[PBEsol on HSE06 geometries] beta-silicon nitride [P63/m, No. 176], N self-interstitial (N_i), charge +2, spin 1/2, about Cs symmetry, nucleus: Si with 4 N at 1.67 to 1.94 Å, 2.68 Å from the atom with the most spin: net spin within the atom's Voronoi cell = 0.035 electrons
[PBEsol] wurtzite GaN with Ca on 16.7% of the cation sites and Hf on 16.7% of the cation sites, (0001) film at 0% biaxial strain, one quasi-random Ga32Ca8Hf8N48 cell (remark: not checked against measurements): open-circuit longitudinal sound velocity along the c axis = 5.99 km s⁻¹
[HSE06 ΔSCF on r2SCAN+rVV10 geometries] amorphous SiO2 with 4.1 OH groups/nm², C atom (in C12H34N4Zr; bonded to 3 H and C; 1.3 Å above the adsorbate-free surface's top heavy atom; one of 3 alike) of reacted Zr(NEtMe)4 (turned into C12H34N4Zr (with H2 from the slab, on O)), coverage 0.69 per nm² (remark: not checked against measurements; one small patch, and a learned potential made the glass; the surface is metastable, as it has a lower form; other products may be lower): core-level C 1s binding-energy shift (relative to C bonded to 3 H and C in gaseous Zr(NEtMe)4) = 0.55 eV
[ωB97M-V//ωB97X-D3(BJ)] gaseous W(NtBu)(NMe2)2, name: (tert-butylimido)bis(dimethylamido)tungsten: W 5d component of the MO hosting the attached electron after geometry relaxation of the anion = 59 %, W 6s component of the MO hosting the attached electron after geometry relaxation of the anion = 34 %, r_rms (added-electron orbital, anion at its optimized geometry) = 1.9 Å
[scalar-relativistic r2SCAN] isolated system of one neutral germanium atom and one neutral rhenium atom, lowest electronic state found, positive if the Re end is positive: μ(R = 0.35 Å) = 3.40 D, μ(R = 0.4 Å) = -2.28 D, μ(R = 0.45 Å) = -1.78 D, μ(R = 0.5 Å) = -0.99 D, μ(R = 0.6 Å) = 1.38 D, μ(R = 0.7 Å) = 0.88 D
[r²SCAN] O monovacancy close to the am-Al2O3/beta-Ga2O3(-201) heterointerface, 1.1 Å into the amorphous Al2O3 from interface 1 (remark: one site in one model; a metastable level in HSE06; a lower structure may be missing; the same calculation in HSE06 missed its lab check): charge transition level (CTL) +2/+1 with the β-Ga2O3 VBM set to zero = 2.87 eV
[r²SCAN] am-InGaZnO4, In atom (bonded to 6 O; 3.78 Å from the defect) at an O vacancy (charge 0; the missing O was bonded to 1 In, 1 Ga and 2 Zn; nearest metals Zn at 1.5 Å, Ga at 2.0 Å, Zn at 2.3 Å, In at 2.9 Å and Ga at 3.3 Å) (remark: such values missed their lab check, which had only other elements; a learned potential made the glass): QCC C_Q for In-115 = 155 MHz, EFG tensor asymmetry = 0.70
[PBE0-D3(BJ)//ωB97X-D3(BJ)] Cl⁺ fragment ion production via e⁻ + PHCl2 → PHCl + Cl⁺ + 2e⁻ in the gas phase (remark: not checked against measurements): 0 K thermochemical threshold energy = 16.28 eV
[LAK + Boltzmann transport with a constant mean free path] SrGaSn [P63/mmc], r2SCAN structure (remark: the same calculation in r2SCAN missed its lab check; so anisotropic that a polycrystal's value can lie far from the mean): ordinary Hall coefficient for B ∥ a and ωcτ ≪ 1 at 295 K (RH < 0 for electrons) = -31.2 ×10⁻¹⁰ m³/C, low-field ordinary Hall coeff. (295 K, B ∥ c, n-type negative) = -3.10 ×10⁻¹⁰ m³/C, direction-averaged ordinary low-field Hall coefficient RH at 295 K (negative for electrons) = -21.8 ×10⁻¹⁰ m³/C
[rev-vdW-DF2//r2SCAN+rVV10] TaF5 on hydroxylated monoclinic HfO2(-111) with 2.3 terminal and 2.3 bridging OH per nm², coverage 0.76 per nm², intact (remark: not checked against measurements; partly dissociated, with a bond stretched by over 18%; distant slab atoms move, so it may depend on the cell's size; counts from the monomer, though the vapour can be largely dimers; a bond of the surface opens): ΔE_ads (negative means binding) = -2.89 eV
[CCSD(T)//PBE0-D3(BJ)] the gas-phase reaction Si(NMe2)2(OiPr)2 → Si(NMe2)(OiPr)2 + NMe2 (remark: not checked against measurements): ΔH_diss(298 K) of the bond = 433.9 kJ mol⁻¹
[r2SCAN-D4//ωB97X-D3(BJ)] the gas-phase ion-pair formation e⁻ + TeCl(NHMe) → Te(NHMe)⁺ + Cl⁻ + e⁻ (remark: not checked against measurements; a ground state's spin is unsure): 0 K thermochemical threshold energy = 6.93 eV
[PBEsol] t-Hf0.25Zr0.75O2 (space group P42/nmc) with uncompensated vacancies on 1.56% of the O sublattice, stress-free, one quasi-random Zr24Hf8O63 cell (remark: the same calculation in r2SCAN+rVV10 missed its lab check): mean static dielectric constant at fixed strain = 57.8, lowest principal static κ at fixed strain = 19.4, intermediate principal static dielectric constant at constant strain = 74.2, largest principal static dielectric constant at fixed strain = 79.9
[PBE0-D3(BJ)/SMD//B3LYP-D4 with no outer waters] aqueous equilibrium [Ga(H2O)6]³⁺ + P2O7⁴⁻ ⇌ [Ga(HP2O7)(OH)(H2O)3]⁻ + 2 H2O, ligand, in any protonation state: pyrophosphate (remark: the same calculation in ωB97M-V/SMD missed its lab check; the method's mean absolute error on like measurements is 8.8 log units): lg K for complex formation at 25 °C = 49.1
[rev-vdW-DF2] Co(Me-amd) adsorbed on Si-terminated CoSi2(111), Me-amd: N,N'-dimethylacetamidinate: shortest interfacial Co–Si bond, adsorbate Co to surface Si = 2.26 Å, nearest-neighbour distance from adsorbate Co to surface Co = 2.54 Å, shortest interfacial N–Si bond, adsorbate N to surface Si = 1.83 Å, longest carbon-nitrogen bond length in the adsorbate = 1.47 Å, length of the C–C bond in the adsorbed state = 1.50 Å, r(Co–N) within the adsorbate = 1.90 Å
[r2SCAN molecular dynamics] graphite(0001) surface, one impact of a neutral 5 eV Ar atom, incident at 60° from the normal, on a line that passes 1.80 Å from C at the top and 0.95 Å from C at the top, slab at 0 K, at the moment of the greatest force on the projectile (remark: one trajectory, not a mean): force on the incident particle = 3.0 eV/Å, rNN(projectile–C) = 2.54 Å, projectile depth d below the host's uppermost atom (d < 0 above it) = -2.32 Å
[LDA] anatase-phase TiO2 in which 1 Dy and 1 Ta replace Ti atoms in a cell of 8 formula units, lowest arrangement found, stress-free, space group Cm, the ideal anatase cell's axes a ≤ b, single domain at 0 K and fixed strain (remark: the same calculation in r2SCAN+rVV10 missed its lab check; a very soft mode makes the permittivity uncertain along one axis; functionals disagree on whether it's polar; the cell is polar, so this may be a frozen ferroelectric's response): isotropic average of the static dielectric tensor = 65.9, εa(0) = 48.8, εb(0) = 127, c-axis static dielectric constant = 21.7
[scalar-relativistic MP2] isolated system of one neutral zirconium atom and one neutral lead atom, lowest electronic state found, head-on collision, by centre-of-mass energy (remark: not checked against measurements; lacks spin-orbit coupling, which matters here; less sure, as one determinant describes the pair poorly): distance of closest approach at 10 eV = 1.816 Å
[rev-vdW-DF2] MoOCl4 on the (110) surface of molybdenum precovered with 10.7 NH species per nm², 1.12 nm² cell (remark: this method missed its lab check on clean surfaces; the layer rearranges into a higher form than its reference, and a lower one may exist): binding energy to the surface (negative if bound) = -3.39 eV
[HSE06 ΔSCF on r2SCAN+rVV10 geometries] pristine AlN(10-10), surface Al atom (bonded to 3 N, and to Cl of the adsorbate; level with the adsorbate-free surface's top heavy atom; Al-N 1.84 to 1.91 Å, Al-adsorbate Cl 2.29 Å; one of 2 alike) beside intact adsorbed HfCl4, coverage 1.08 per nm² (remark: its lab check passed, but had no case like this; its calibration, in a metal, may not carry over): Al 2p3/2 core-level binding energy (CLBE, from the surface's pre-adsorption vacuum level, aligned to one measured peak) = 78.70 eV
[optB88-vdW//rev-vdW-DF2] CO adsorbed on Ir(211) with an O precoverage of 3.7 nm⁻², 1.09 nm² cell (remark: the same calculation in rev-vdW-DF2 missed its lab check on clean surfaces): binding energy to the surface (negative if bound) = -2.02 eV, ΔE_ads relative to the clean surface (positive = weaker adsorption) = 0.37 eV
[r²SCAN] alpha-germanium, Zn in an interstitial position (Zn_i), net spin 1 μB at charge +1 and 0 μB at charge 0 (remark: such energies were too low in their lab check): vertical emission energy for radiative capture of an electron by the defect in charge state +1 = 0.25 eV, vertical optical transition energy for electron ionization at q = 0 = 0.27 eV, vertical photoluminescence energy for hole capture at charge 0 = 0.18 eV, vertical photoionization energy for hole emission from charge state +1 = 0.20 eV
[transition-state theory on rev-vdW-DF2//r2SCAN+rVV10] amorphous Ta2O5 with 4.7 OH/nm², reaction [C4H9S]* + MoO2Cl2 → Cl* + [C4H9S]MoO2Cl at a full inhibitor layer of butanethiol (bound by BuSH + OH* → C4H9S* + H2O; 3.1 per nm²), less one molecule per cell,, 1.27 nm² cell, gas at 10 Pa (remark: not checked against measurements; one patch of a glass that a learned potential made; the slab has a lower form; with estimated vibrations): Arrhenius activation energy of the surface reaction starting from the adsorbed state at 400 °C = 0.39 eV, common logarithm of the forward reaction rate coefficient (per second, from the adsorbed state) at 400 °C = 10.0, log10 of the reverse rate constant in s⁻¹ at 400 °C = 9.4, log10 of the reactive sticking probability at 400 °C = -2.2
[transition-state theory on optB88-vdW//r2SCAN+rVV10] pristine TiN(100), MoO2Br2 adsorbed on a full inhibitor layer of bis(dimethylamino)dimethylsilane (bound by SiMe2(NMe2)2 → SiC4H12N* + C2H6N*; 1.1 per nm²), less one molecule per cell,, 1.78 nm² cell, gas at 10 Pa (remark: not checked against measurements; its electronic state is in doubt; with estimated vibrations): log10(equilibrium coverage) of the molecularly adsorbed species at 400 °C, as a fraction of sites and with reactions neglected = 0.0
[PBEsol] orthorhombic scandium monosilicide [Cmcm, No. 63], oxygen displaced off-center from the silicon lattice site (remark: not checked against measurements): formation energy relative to the most stable O site in the extreme Sc-rich limit, where a native defect has zero formation energy = 0.00 eV, formation energy relative to the most stable O site in the extreme Si-rich limit, where a native defect has zero formation energy = 2.31 eV, E_f − E_f,min for O sites at mid-range chemical potentials = 0.61 eV
[r²SCAN] Σ5 (001) twist grain boundary in fcc Cu: shortest Cu–Cu interatomic distance = 2.35 Å
[LAK + Boltzmann transport with a constant mean free path] BaMg4Si3 [P4/mmm], r2SCAN structure (remark: the same calculation in r2SCAN missed its lab check; its Fermi surface is small, so slight doping could change this greatly): ordinary Hall coefficient for B ∥ a and ωcτ ≪ 1 at 295 K (RH < 0 for electrons) = 316 ×10⁻¹⁰ m³/C, low-field ordinary Hall coeff. (295 K, B ∥ c, n-type negative) = -140 ×10⁻¹⁰ m³/C, direction-averaged ordinary low-field Hall coefficient RH at 295 K (negative for electrons) = 164 ×10⁻¹⁰ m³/C
[optB88-vdW//rev-vdW-DF2] loss of one H atom from adsorbed CHC(O)CHCC(C)CC to the Ru(10-11) surface, leaving CCC(C)CCHC(C)O* and H* (remark: the same calculation in rev-vdW-DF2 missed its lab check): barrier height from the adsorbed reactant to the transition state = 0.70 eV
[r²SCAN] amorphous In-Ga-Zn oxide (In:Ga:Zn = 3:1:2), O atom (bonded to 3 In and 1 Zn; 3.82 Å from the defect) at an O vacancy holding one H (charge +1; as H on metal; the missing O was bonded to 3 In and 1 Zn; nearest metals Zn at 1.8 Å, In at 2.1 Å, In at 2.5 Å, In at 2.6 Å and Zn at 3.6 Å) (remark: such values missed their lab check; a learned potential made the glass): C_Q(¹⁷O) = 1.69 MHz, EFG tensor asymmetry = 0.58
[HSE06] in-layer Li interstitial defect in free-standing ML 2H-MoTe2 (remark: the same atoms are lower as another defect; not checked against measurements): formation energy of the neutral defect relative to bulk bcc Li = 0.99 eV
[transition-state theory on ωB97M-V//r2SCAN+rVV10] H-passivated In0.5Ga0.5P(001) with a 2×2 reconstruction, reaction GaCH3(g) + H* → GaH(CH3)* (insertion in a surface bond) at a surface P atom, one H on each dimer, 1.28 nm² cell (remark: not checked against measurements; one random arrangement of the alloy): log10 of the number of barrier crossings per second per free site from the gas at 1 Torr, 400 °C = -0.5, log10 of the number of barrier crossings per second per free site from the gas at 1 Torr, 550 °C = 0.1, log10 of the number of barrier crossings per second per free site from the gas at 1 Torr, 700 °C = 0.5, log10 of the rate coefficient in s⁻¹ for crossing the barrier out of the adsorbed state at 400 °C = 6.2, log10 of the rate coefficient in s⁻¹ for crossing the barrier out of the adsorbed state at 550 °C = 7.3, log10 of the rate coefficient in s⁻¹ for crossing the barrier out of the adsorbed state at 700 °C = 8.1
[HSE06+rVV10 on r2SCAN+rVV10 geometries] one Al atom on suspended single-layer 1T-PtS2 with a closest-spaced pair of V_S, one per face (remark: the same calculation in r2SCAN+rVV10 missed its lab check; the empty opening is metastable): penetration transition-state energy vs. free atom = -4.13 eV, energy relative to an adatom on the pristine sheet at the transition state for passing through = -2.46 eV